Simulation summary

A neutral Al antisite on the Rh site in Rh2CuAl (P4/mmm, No. 123) (supercell size: 32 atoms, reference: pure elements) was studied in r²SCAN+SOC (remark: doubtful: it includes the strain energy of another functional's geometry), where its formation energy equals -0.41 eV.
Neutral F at an interstitial site in barium uranate (Pbcm, No. 57) (supercell size: 24 atoms, reference: pure elements) was studied in SevenNet-l3i5+D3(BJ) (machine-learned potential), where its formation energy equals -1.27 eV.